First-principles data

* atomic F adsorbed on α-quartz SiO2(10-10) with 7.6 vicinal silanols per nm², 0.76 adsorbates per nm²: ωB97M-V//r2SCAN+rVV10 (remark: the same calculation in r2SCAN+rVV10 missed its lab check) Ead (negative values indicate attraction to the surface) -0.53 eV, energy of adsorption from half an isolated F2 molecule 0.28 eV
* AlCl3 on the fully Si–OH terminated Si(111) surface, molecular adsorption, coverage 0.87 nm⁻²: r2SCAN+rVV10 (remark: not checked against measurements; an idealized termination; counts from the monomer, though the vapour can be largely dimers) Ead (negative values indicate attraction to the surface) -1.93 eV